DFT results

Within r2SCAN meta-GGA, neutral antisite Ga on the Se sublattice (Ga_Se) (site 4 of 7) in a sheet of In6Ga2TeSe7 (32-atom host supercell) (remark: doubtful) is found to have a WF of 5.02 eV.